DFT results

HSE06 run on C (Fd-3m), B on C's site next to Ge on C's site, charge 0, spin 1/2, about C3v symmetry, nucleus: C with 3 C at 1.51 to 1.52 Å and 1 Ge at 1.78 Å, 2.97 Å from the atom with the most spin, mean of 3 alike finished: isotropic ¹³C hyperfine coupling a = 4.59 MHz, axial ¹³C hyperfine coupling b (A∥ = a + 2b) = 3.98 MHz, net spin on the atom (in its Voronoi cell) = 0.028 electrons, net s spin on the atom (in its PAW sphere) = 0.001 electrons, net p spin on the atom (in its PAW sphere) = 0.017 electrons
DD-PBE0 on HSE06 geometries run on 3C-SiC (F-43m), Sc on Si's site, 3C polytype, charge 0, spin 1/2, about C3v symmetry, nucleus: C with 3 Si at 1.87 Å and 1 Sc at 2.17 Å, with the most spin finished: isotropic ¹³C hyperfine coupling a = 49.3 MHz, axial ¹³C hyperfine coupling b (A∥ = a + 2b) = 50.9 MHz, net spin on the atom (in its Voronoi cell) = 0.527 electrons